DFT results

optB88-vdW run on Hg2Zn2STe3 (Cm), neutral Te-on-Hg antisite (next to 2 S and 2 Te), 32-atom cell, from the pure elements (remark: doubtful: it includes the strain energy of another functional's geometry) finished: E_form = 1.20 eV
LDA run on NbSiSe (P4/nmm), isolated sheet, 1L (remark: doubtful: it includes the strain energy of another functional's geometry) finished: enthalpy of formation = -0.69 eV per atom
r2SCAN+SOC run on MoW₃Si₈ (P4/mmm), neutral antisite Mo on the W sublattice (Mo_W) (site 2 of 2), 48 atoms per supercell finished: average DOS within approximately ±0.4 eV of the Fermi level = 0.102 states/eV per atom
r²SCAN run on ZrHf₃O (R-3m), Sn substitutional on Zr (Sn_Zr), on 1 of 7 sublattice sites finished: length of lattice vector a = 6.369 angstrom, lattice parameter c = 7.815 angstrom, average of the 12 shortest interatomic distances from the doping site = 3.187 angstrom, relative change in mean atomic volume = -0.147 %
HSE run on FeSrN₂ (P2₁/c) finished: average DOS within approximately ±0.4 eV of the Fermi level = 0.233 states/eV per atom
GGA-PBEsol run on Ca2Pd2In3, (110) film, about 8 Å thick (on the ordered crystal's own axes) finished: average DOS within approximately ±0.2 eV of the Fermi level = 0.509 states/eV per atom
HISS run on AlCrTaC, (10-10) surface slab, slab thickness of about 8 Å, indexed in the ordered cell, Al atoms nearest the surface replaced with Si (remark: doubtful) finished: vacuum work function = 4.42 eV
r²SCAN run on Al₅Ga₂InAs₈ (Cm), Zn substitutional on Al (Zn_Al) (site 1 of 5), on 1 of 10 sublattice sites finished: length of lattice vector a = 26.62 angstrom, unit-cell edge length b = 4.032 angstrom, lattice parameter c = 7.019 angstrom, average of the 4 shortest interatomic distances from the doping site = 2.455 angstrom, relative change in mean atomic volume = -0.218 %